formula & space group & theory & formation energy [eV atom⁻¹] & expt. \\
\hline
orthorhombic LaPt & Cmcm & DFT-HSE06 & -1.28 & formation enthalpy = -199 kJ/mol (298 K, high temperature calorimetry) \\